MgSeO3 (C2/c, No. 15) was studied in r2SCAN, where its density equals 3.67 g/cm³, its energy above competing phases equals -61 meV/atom and its cohesive energy equals 4.34 eV/atom.

Within r2SCAN+rVV10, Hg2CdZn2Be3Te8 (P-4, No. 81) is found to have a density of 6.30 g/cm³, an energy above competing phases of 16 meV/atom and a cohesive energy of 2.76 eV/atom.

tuite (Ca3(PO4)2) was studied in r2SCAN, where its density equals 3.48 g/cm³, its energy above competing phases equals 15 meV/atom and its cohesive energy equals 5.87 eV/atom. In experiments on it, the density is 3.447 g/cm³ (γ (tuite), polycrystal, natural mineral, X-ray density for ideal composition, synchrotron X-ray diffraction). In experiments on Ca3(PO4)2 (phase not stated), the cohesive energy is 7278 kJ/mol (298 K, enthalpy of atomisation at 298.15 K).

Within PBEsol, Nb4O5 (I4/m) is found to have a density of 7.76 g/cm³, an energy above competing phases of 251 meV/atom and a states at Fermi level of 0.30 per eV per atom.

Within r2SCAN+U+rVV10, Mn23O42(AsO4)2 (R-3, No. 148) is found to have a density of 3.95 g/cm³ and an energy above competing phases of 109 meV/atom.

Within r2SCAN+rVV10, Th2InTe (Cmcm) is found to have a density of 9.59 g/cm³, a cohesive energy of 5.26 eV/atom and a states at Fermi level of 0.647 per eV per atom.

CrTi2O6 (Pmma, No. 51) was studied in r2SCAN, where its density equals 4.46 g/cm³, its energy above competing phases equals 25 meV/atom, its cohesive energy equals 6.24 eV/atom and its states at Fermi level equals 0.07 per eV per atom.

Within r2SCAN+U, SrMnO4 (P21/c, No. 14) is found to have a density of 4.02 g/cm³ and an energy above competing phases of 110 meV/atom.

Na6MgAl4SnO12 (C2) was studied in r2SCAN, where its density equals 4.01 g/cm³ and its cohesive energy equals 5.05 eV/atom.

Mo3Te3I (R-3) was studied in r2SCAN, where its density equals 6.96 g/cm³, its energy above competing phases equals -6 meV/atom, its cohesive energy equals 3.90 eV/atom and its states at Fermi level equals 0.42 per eV per atom.

Within r2SCAN, NiPt6Al (P4/mmm) is found to have a density of 18.05 g/cm³, an energy above competing phases of 24 meV/atom, a cohesive energy of 5.67 eV/atom and a states at Fermi level of 0.63 per eV per atom.

Within r2SCAN, Y8AuSc7O16(O2)8 (Cm, No. 8) is found to have a density of 5.02 g/cm³ and a cohesive energy of 6.15 eV/atom.

ThSbSe (P4/nmm, No. 129) was studied in r2SCAN, where its density equals 8.90 g/cm³, its energy above competing phases equals 35 meV/atom, its cohesive energy equals 5.12 eV/atom and its states at Fermi level equals 0.44 per eV per atom.

Ti13Se8S18 (P-3m1) was studied in r2SCAN+rVV10, where its density equals 3.87 g/cm³, its energy above competing phases equals 1 meV/atom, its cohesive energy equals 5.06 eV/atom and its states at Fermi level equals 0.10 per eV per atom.

MgSiF6 (R-3, No. 148) was studied in r2SCAN, where its density equals 3.10 g/cm³, its energy above competing phases equals -58 meV/atom and its cohesive energy equals 5.04 eV/atom.

Within r2SCAN, HfNb3S6 (P6322) is found to have a density of 5.74 g/cm³, an energy above competing phases of 23 meV/atom, a cohesive energy of 5.77 eV/atom and a states at Fermi level of 0.37 per eV per atom.

NaLi2Ti8Ga7Al2 (Cmcm, No. 63) was studied in r2SCAN+rVV10, where its density equals 4.78 g/cm³, its energy above competing phases equals 19 meV/atom, its cohesive energy equals 4.07 eV/atom and its states at Fermi level equals 0.58 per eV per atom.

Within r2SCAN+U, Sr3Ru4O16 (P-4, No. 81) is found to have a density of 4.34 g/cm³, an energy above competing phases of 111 meV/atom and a states at Fermi level of 0.31 per eV per atom.

W3IrB3 (Cmcm) was studied in r2SCAN, where its density equals 16.67 g/cm³, its energy above competing phases equals 55 meV/atom, its cohesive energy equals 7.40 eV/atom and its states at Fermi level equals 0.47 per eV per atom.

Within r2SCAN, Hf2TaN3 (P-3m1, No. 164) is found to have a density of 14.28 g/cm³, an energy above competing phases of 147 meV/atom, a cohesive energy of 7.43 eV/atom and a states at Fermi level of 0.31 per eV per atom.

Ca6Bi2S9 (C2/c, No. 15) was studied in r2SCAN+rVV10, where its density equals 3.80 g/cm³, its energy above competing phases equals 41 meV/atom and its cohesive energy equals 4.56 eV/atom.

HgCd3 (P63/mmc, No. 194) was studied in r2SCAN+rVV10, where its density equals 10.33 g/cm³, its energy above competing phases equals 4 meV/atom, its cohesive energy equals 1.19 eV/atom and its states at Fermi level equals 0.28 per eV per atom.

Within r2SCAN, Ta18W12TlIn5 (Pmmn, No. 59) is found to have a density of 15.40 g/cm³, an energy above competing phases of 18 meV/atom, a cohesive energy of 7.08 eV/atom and a states at Fermi level of 0.77 per eV per atom.

HfW7O24 (P-1, No. 2) was studied in r2SCAN+U, where its density equals 6.80 g/cm³ and its energy above competing phases equals 83 meV/atom.